Computed values

With MACE-MPA-0+D3(BJ) (machine-learned potential), we obtain for the (111) surface of C (space group Fd-3m) (16.5 Å film, hydrogen-capped) a surface energy relative to the bulk and H2 molecules of -1.577 J/m². With PBE, we obtain for Ge₃Si (space group P-4m2, tetragonal) a lattice constant a of 4.019 Å and a lattice constant c of 5.686 Å. With PBE, we obtain for Bi substituting for Sb in FeSb3 (space group Im-3) (1 in 24) a density of states within about 0.4 eV of the Fermi level of 0.726 states/eV per atom, a spin polarisation near the Fermi level of -60.16 %, a net spin moment of the cell of 7.465 μB and a largest spin moment on one atom of 0.925 μB. Calculations on the (100) surface of Ga3P2As (space group I-4m2) (3.9 Å film) with PW91 (remark: doubtful: it includes the strain energy of another functional's geometry) yield a surface energy of 0.54 J/m². With HSEsol, we obtain for α-germanium (111) (13.3-Å-thick slab passivated with hydrogen) a calculated smallest direct gap of 0.850 eV. With r2SCAN, we obtain for NaCl-type erbium monophosphide (001) (5.6 Å thin film) (remark: not the ground state) a surface energy of 0.76 J/m². With PBEsol, we obtain for the (001) surface of IrCoGe2 (space group P21) (9.6 Å film) a work function of 4.69 eV. With PBEsol, we obtain for cubic zirconium(IV) carbide (001) (4.7 Å thin film) a density of states within about 0.2 eV of the Fermi level of 0.108 states/eV per atom.